First-principles data

monoclinic zirconium(IV) oxide, $\mathrm{Mg_{Zr}}$ defect, charge -1, spin 1/2, about C1 symmetry, nucleus: Zr with 7 O at 2.05 to 2.25 Å, 2.25 Å from the atom with the most spin by r2SCAN on HSE06 geometries (remark: this charge is never the stable one) → ⁹¹Zr quadrupole coupling constant C$_{Q}$ -27.9 MHz, Voronoi spin population of the atom -0.014 electrons